Ge<sub>3</sub>Si<sub>5</sub> [Cm], uniaxial strain ∥ [100]: +1% by PET-OMAD-S (machine-learned potential) -> cell volume per atom 21.0 Å^3/atom
GeSi<sub>3</sub> [Cm], uniaxial strain ∥ [100]: -0.5% by GFN1-xTB (tight binding) -> cell volume per atom 22.5 Å^3/atom